Simulation summary

At the PET-OMat-S (machine-learned potential) level, La3LuCo4Si4 (space group I4mm) (remark: doubtful: the cell and its end members may not have kept one structure) shows a mixing enthalpy with respect to P4/nmm LaCoSi and P4/nmm LuCoSi of 17.01 meV atom⁻¹.